Computed values

gaseous MnCp(CO)2(N2)⁺, doublet, cation of: dicarbonyl(cyclopentadienyl)(dinitrogen)manganese by ωB97X-D3(BJ) => shortest Mn-C distance (center to ligand) 1.900 Å, longest Mn-C distance (center to ligand) 2.161 Å, Mn-N distance (center to ligand) 2.012 Å, C-Mn-C angle 87 degrees, C-Mn-Cp angle 122 degrees, smallest C-Mn-N angle 95 degrees